{"formula": "Ag3RhS3", "sg": "No. 167", "xc": "HSE", "magnetic moment [μB/atom]": 0.00}
{"formula": "Ge11MoTe8Se4(01-11) surface", "sg": "No. 156", "xc": "r2SCAN+rVV10", "surface energy [J/m2]": 0.29}